Computed values

[r²SCAN+D3(BJ)-ATM] ordered Sc0.8In0.2N(110) surface [I4/mmm], thickness t = 4.5 Å: surface energy per unit area = 1.4 J/m^2